Calculated properties

TlSbF4 (space group C2, no. 5), (001) in-plane biaxial strain of -2%
functional: GGA-PBEsol
remark: doubtful: it relaxed to a cell whose proportions differ from the given one's by over 8%
strain energy Es: 1.113 meV atom⁻¹
mean in-plane stress σ∥ (positive = tensile): -0.476 GPa

AgZn2InSe4 (space group I-42m), -4.5% biaxial strain in the (001) plane, other dimensions held
functional: r²SCAN
strain energy Es: 43.74 meV atom⁻¹
mean in-plane stress σ∥ (positive = tensile): -6.830 GPa

La4Mg3Ga (space group R-3m, no. 166), +3% strain along the [1-100] axis, no transverse cell relaxation
functional: MACE-MPA-0 (machine-learned potential)
strain energy Es: 5.734 meV atom⁻¹
longitudinal stress in uniaxial tension (+) or compression (−): 1.981 GPa

HfPtS4 (space group P-3m1), +2% biaxial strain in the (0001) plane
functional: DFT-LDA
strain energy Es: 9.553 meV atom⁻¹
mean in-plane stress σ∥ (positive = tensile): 3.903 GPa